DFT results

compound; space group; system; theory; calculated widest DOS gap near the Fermi level EF [eV]; calculated energy of the lowest unoccupied state relative to the highest occupied state [eV]
In2GaN3; R3; Ge substituting for Ga (site 2 of 2), 1 in 8; mBJ; 1.103; 0.000